Calculated properties

We ran transition-state theory on r2SCAN+rVV10 on the reaction benzaldehyde → C7H6O* (in which the surface's O-Si bond parts) on amorphous SiO2 with 4.1 OH per nm² (1.45 nm² cell, gas at 10 Pa) (remark: this method missed its lab check on sticking probabilities; one patch of a glass that a learned potential made; the slab has a lower form) and found that its log10 of the net rate per site in s⁻¹, ignoring competing reactions (150 °C) is -11.9, its log10 of the net rate per site in s⁻¹, ignoring competing reactions (250 °C) is -9.5, its log10 of the net rate per site in s⁻¹, ignoring competing reactions (350 °C) is -8.2 and its log10 of the net rate per site in s⁻¹, ignoring competing reactions (450 °C) is -7.4.